[one-shot HSE06 on r2SCAN+rVV10 orbitals and geometries] a free-standing (110) film of 6 cation layers cut from rutile (P42/mnm) TiO2, 2×1 cell, bare, doped with 2 N for O and 1 O vacancy per 38 Å² cell, dopants in the outermost cation layer (remark: the same calculation in r2SCAN+rVV10 missed its lab check): segregation energy from the film's middle (negative if favorable) = -0.393 eV per N
[r2SCAN+rVV10] free-standing GeO2 in the rutile structure (P42/mnm, (110) slab, thickness = 6 cation layers), (2×1) supercell, clean surfaces, 2 N_O + 1 V_O per 36 Å², dopants in the outermost cation layer (remark: this method missed its lab check): segregation energy from the film's middle (negative if favorable) = -0.987 eV per N
[r2SCAN on r2SCAN+rVV10 geometries] free-standing (001) slab of polar orthorhombic (Pca21) HfO2 with 6 cation layers, polar axis c, 1×2 cell, with 2 × (OH⁻ added on the positive face and H⁺ added on the negative face), doped with 1 N for O and 1 F for O per 52 Å² cell, dopants in the outermost cation layer at the polarization's positive face (remark: the same calculation in r2SCAN+rVV10 missed its lab check; includes a lasting rearrangement of the host): segregation energy from the film's middle (negative if favorable) = -1.616 eV per N
[one-shot HSE06 on r2SCAN+rVV10 orbitals and geometries] isolated slab with 6 metal-atom layers built from bulk antipolar Pbca ZrO2 in the (001) orientation, indexed on a 10.1 × 5.3 × 5.1 Å cell, bare, doped with 2 N for O and 1 O vacancy per 53 Å² cell, dopants in the outermost cation layer (remark: the same calculation in r2SCAN+rVV10 missed its lab check; includes a lasting rearrangement of the host; the doped film is only metastable with the dopants in the middle; includes a rearrangement of a face with the dopants in the middle): segregation energy from the film's middle (negative if favorable) = -0.448 eV per N
[LDA on r2SCAN+rVV10 geometries] isolated slab with 6 metal-atom layers built from bulk antipolar Pbca Hf0.5Zr0.5O2 in the (001) orientation, indexed on a 10.0 × 5.2 × 5.1 Å cell, Hf and Zr in alternate planes, bare, doped with 2 N for O and 1 O vacancy per 53 Å² cell, dopants in the outermost cation layer (remark: the same calculation in r2SCAN+rVV10 missed its lab check; includes a lasting rearrangement of the host; the doped film is only metastable with the dopants in the middle; includes a lasting rearrangement of the host with the dopants in the middle; includes a rearrangement of a face with the dopants in the middle): segregation energy from the film's middle (negative if favorable) = -0.586 eV per N